{"formula": "WTiSi₂", "sg": "Pmm2", "case": "neutral silicon vacancy (V_{Si}) (next to 6 Si, 2 Ti and 4 W), supercell size: 32 atoms", "xc": "GGA-PBEsol", "electronic DOS in a window of about ±0.4 eV centered on the Fermi energy [states/eV per atom]": 0.519}